DFT results

At the PBEsol on HSE06 geometries level, Ta at an interstitial site (Ta$_\text{i}$) in zinc blende gallium arsenide (charge +2, spin 3/2, about Td symmetry, nucleus: As with 4 Ga at 2.48 to 2.54 Å and 1 Ta at 2.84 Å, 2.84 Å from the atom with the most spin, mean of 6 alike) shows a ⁷⁵As NQCC of -26.1 MHz and a N↑ − N↓ in the atom's Voronoi cell of 0.114 electrons.